{"compound": "Cl₁₅PdZr₆", "space_group": "Im3̄m, No. 229", "method": "r²SCAN+rVV10", "optical dielectric constant (real part, 633 nm)": 3.4, "ε″(633 nm)": 2.4}
{"compound": "Mg₂Rh₂RuSc₅", "space_group": "P4/mbm, No. 127", "method": "DFT-r2SCAN", "shortest Sc–Rh bond length [angstrom]": 2.62, "shortest Sc–Ru bond length [angstrom]": 2.78, "shortest Mg–Rh bond length [angstrom]": 2.94}
{"compound": "Ga₇Y₂", "space_group": "P3̄m1, No. 164", "method": "DFT-r2SCAN", "plasma frequency ω_p [eV]": 4.78, "rms band velocity at the Fermi level [×10⁵ m/s]": 7.53, "resistivity–mean free path product (ρλ) [×10⁻¹⁶ Ω m²]": 17.7, "lowest plasma frequency ω_p [eV]": 4.08, "Drude plasma energy (maximum over directions) [eV]": 5.10, "resistivity × MFP along the best axis [×10⁻¹⁶ Ω m²]": 15.3}
{"compound": "AgBaBi", "space_group": "P6̄m2, No. 187", "method": "r²SCAN+rVV10", "formation energy [eV per atom]": -0.75}
{"compound": "antipolar orthorhombic zirconia", "method": "DFT-r2SCAN", "mean Bader charge on zirconium atoms [e]": 2.69, "mean Bader charge on oxygen atoms [e]": -1.35}
{"compound": "Mg2Ga2Al", "space_group": "P4/mbm", "method": "DFT-r2SCAN", "Fermi-level DOS projected onto Ga 4s orbitals (per eV per Ga atom)": 0.078, "Fermi-level DOS projected onto Ga 4p orbitals (per eV per Ga atom)": 0.44, "Fermi-level DOS projected onto Al 3p orbitals (per eV per Al atom)": 0.36}
{"compound": "Zr4MoC5", "space_group": "R-3m", "method": "DFT-r2SCAN", "number of electrons in occupied 4d states per Zr atom": 2.8, "number of electrons in occupied 4d states per Mo atom": 4.8, "number of electrons in occupied 2p states per C atom": 3.3, "carbon 2p band centre (filled states only, Fermi level at zero) [eV]": -3.19}
{"compound": "As₂Au", "space_group": "C2/c, No. 15", "method": "DFT-r2SCAN", "unscreened free-carrier plasma energy ħω_p [eV]": 4.54, "lowest of the three principal unscreened plasma energies [eV]": 2.39, "lowest plasmon energy [eV]": 16.50, "solar-weighted absorptance of an optically thick sample [%]": 51, "visible light transmission (VLT) through a 10 nm film [%]": 26, "spectral width of the hyperbolic regime [eV]": 0.29}